First-principles data

HfZrC in Pmn21 / DFT-PBEsol / computed band gap: 0.00 eV
Na3LiH4 in Pm-3m / DFT (LDA) / m_h* (harmonic average over directions): 0.908 m₀ / G_VRH: 26.03 GPa / polycrystalline Young's modulus (Hill): 60.53 GPa / highest phonon frequency at q = 0 for the cell used in the calculation: 940.9 cm-1 / Poisson's ratio ν_H in the Hill approximation: 0.163 / polycrystalline longitudinal elastic wave velocity v_l: 6.765 km s⁻¹